Calculated properties

Q: What does hybrid DFT (HSE06) give for a neutral N interstitial defect (N_{i}) in tetragonal Pt3IrCa2Si4 (space group P-4m2) (30-atom cell)?
A: The DOS near E_F (about ±0.4 eV) is 0.265 states/eV per atom.

Q: What does DFT (PBEsol) give for a neutral vacancy on the Ga sublattice (V_{Ga}) (12-fold site) in monoclinic Ga9La3Mg2 (space group C2/m) (28-atom cell)?
A: The DOS near E_F (about ±0.4 eV) is 0.419 states/eV per atom.

Task: estimate the MACE-MPA-0 (machine-learned potential) result for the (100) surface of CaNiAsN (space group P4/nmm) (7.3 Å film).
Answer: surface energy γ 0.95 J/m^2

Task: estimate the DD-r²SCANH result for In substituting for Ag in chalcopyrite AgAlS2 (space group I-42d) (1 in 8).
Answer: calculated energy of the lowest unoccupied state relative to the highest occupied state 1.690 eV

Task: estimate the r²SCAN+D3(BJ) result for Na replacing Al (Na_{Al}) in cubic AlPt3 (space group Pm-3m) (1 in 8).
Answer: DOS near E_F (about ±0.4 eV) 0.609 states/eV per atom

Q: What does HSE06@PBE give for Se replacing Cl (Se_{Cl}) in rhombohedral CsO3Cl (space group R3m) (1 in 7)?
A: The calculated largest gap near E_F is 4.735 eV, the calculated energy of the lowest unoccupied state relative to the highest occupied state is 1.994 eV, the total magnetic moment per cell is 1 μ_B and the largest local magnetic moment (spin contribution) is 0.141 μ_B.

Q: What does DFT (r2SCAN) give for Sn replacing Ti (Sn_{Ti}) (7-fold site) in monoclinic Ti3B4 (space group C2/m) (1 in 15)?
A: The substitutional energy is 3.88 eV.

Task: estimate the SevenNet-l3i5+D3(BJ) (machine-learned potential) result for orthorhombic PbBaO2 (space group Pmc2_1).
Answer: enthalpy of formation -1.92 eV atom⁻¹

Task: estimate the DFT (r2SCAN) result for the (010) surface of YNb2O6 (space group C2/m) (3.8 Å film).
Answer: mean nearest-neighbor separation 1.904 Å, slab thickness d between the centres of the outermost atoms 2.672 Å and shortest interatomic distance 1.836 Å

Task: estimate the DFT (PBEsol) result for a neutral Ti antisite on the Zr site (Ti_{Zr}) in rhombohedral ZrTiCN (space group R3m) (28-atom cell).
Answer: DOS near E_F (about ±0.4 eV) 0.303 states/eV per atom

Q: What does hybrid DFT (HSE06) give for a neutral native S interstitial (S_{i}) in orthorhombic SnCa2S4 (space group Ama2) (28-atom cell)?
A: The calculated largest gap near E_F is 3.164 eV and the calculated energy of the lowest unoccupied state relative to the highest occupied state is 3.164 eV.
When undoped SnCa2S4 (orthorhombic) is measured, the band gap is 2.32 eV.

Task: estimate the DFT (r2SCAN) result for Ta3W2Mo (space group Pm).
Answer: DOS near E_F (about ±0.4 eV) 0.730 states/eV per atom

Task: estimate the SevenNet-0+D3(BJ) (machine-learned potential) result for monoclinic ordered MgZnSi0.5Ge0.5O4 (space group Cm).
Answer: maximum zone-centre vibrational frequency of the computational cell 1007 cm^-1 and formation energy referenced to the Cm phases of MgZnSiO4 and MgZnGeO4 0.509 meV/atom

Task: estimate the MACE-MPA-0 (machine-learned potential) result for a neutral O vacancy (site 2 of 4) in alpha-NbO2 (space group I41/a) (48-atom cell, O-rich).
Answer: ΔE_f 5.15 eV

Task: estimate the WC result for Zn replacing Sc (Zn_{Sc}) (site 1 of 3) in monoclinic Sc3InO6 (space group Cm) (16.7% Zn).
Answer: total magnetic moment per cell 1 μ_B and largest local magnetic moment (spin contribution) 0.195 μ_B

Q: What does hybrid DFT (HSE06) give for a neutral Sb-on-In antisite (site 3 of 3) in In3Al5P6Sb2 (space group Cm) (48-atom cell, from the pure elements) (remark: doubtful: it includes the strain energy of another functional's geometry)?
A: The ΔE_f is 2.50 eV.